First-principles data

bare W(110) slab, HfCl4 adsorbed on a full inhibitor layer of diethyl disulfide (bound by Et2S2 → 2 C2H5S*; 2.7 per nm²), surface cell area 1.48 nm² by rev-vdW-DF2//r²SCAN+rVV10 (remark: not checked against measurements) → adsorption energy for molecular (undissociated) adsorption, negative if favorable -0.43 eV
substrate-free HfO2 film with a thickness of 6 cation layers, cut parallel to the (010) plane of the polar Pca21 crystal, c as the polar axis, uptake of 4 H2O per surface in a 26 Å² cell by one-shot HSE06 on r²SCAN+rVV10 orbitals and geometries (remark: not checked against measurements) → total energy referenced to the bulk monoclinic (P21/c) crystal and isolated H2O molecules at T = 0 K -109.7 meV per cation, bulk energy difference ΔE, parent phase minus monoclinic (P21/c) phase 71.9 meV per cation
amorphous In-Ga mixed oxide with a molar In-to-Ga ratio of 1:2, O atom (bonded to 3 Ga at 1.79 to 2.00 Å), pristine, quenched model 2 by LAK on r²SCAN geometries (remark: such values missed their lab check; a learned potential made the glass) → ¹⁷O quadrupolar coupling constant C_Q 4.06 MHz
an isolated pair of neutral C and Ta atoms, lowest electronic state found, relative to the separate atoms by scalar-relativistic PBE0 (remark: not checked against measurements) → two-body interaction energy at 0.2 Å separation 6992.7 eV, two-body interaction energy at 0.25 Å separation 4250.5 eV, two-body interaction energy at 0.3 Å separation 2767.6 eV, two-body interaction energy at 0.35 Å separation 1868.4 eV, two-body interaction energy at 0.4 Å separation 1292.1 eV, two-body interaction energy at 0.45 Å separation 916.1 eV